DFT results

According to r²SCAN+rVV10 with HSE06 band edges, germanium substituting for selenium (Ge(Se)) in cadmoselite (cadmium selenide) (remark: may be too deep) has a ZPL energy for electron capture by the +1 charge state of 0.92 eV, a relaxation energy E_rel (electron capture, initial charge +1) of 0.37 eV, a ⟨ħω⟩ (e⁻ capture, initial q = +1) of 14 meV, a lower bound on the HR factor for electron capture at charge +1 of 26.8, a classical energy barrier to non-radiative electron capture by the defect in charge state +1 of 0.20 eV and a FWHM at 300 K of the luminescence from electron capture by a centre of charge +1 of 0.33 eV. At the DD-RSH-CAM level, Hf on B's site in Al7BN8 (Cm) (an ordered alloy) (remark: a lower state may be missing; a charge may not be stable; this method missed its lab check on levels) shows an E_ZPL (hole capture, initial charge 0) of 5.12 eV, an E_rel (h⁺ capture at q = 0) of 0.81 eV, an average phonon energy ⟨ħω⟩ for hole trapping at a defect of charge 0 of 80 meV, a HR factor S, lower limit (h⁺ capture, charge state 0) of 10.2, a classical nonradiative hole-trapping barrier (defect charge 0 before capture) of 5.71 eV and a vertical emission energy for radiative hole capture by the 0 state of 4.31 eV.